| Crystal | Symmetry | Method | Remark | Mixing enthalpy with respect to Immm CrGe2Se3 and Immm CrGe2S3 [meV atom⁻¹] |
|---|---|---|---|---|
| CrGe2SeS2 | Immm, No. 71 | DFT (PBEsol) | doubtful: the cell and its end members may not have kept one structure | 6.514 |